First-principles data

We ran RPBE on manganese diffusion along the (10-12)[1-210] symmetric tilt grain boundary in hexagonal close-packed ruthenium (remark: the same calculation in r2SCAN missed its lab check) and found that its E_segr vs the solute in its ground-state site in bulk Ru (<0 = bound) is -0.41 eV.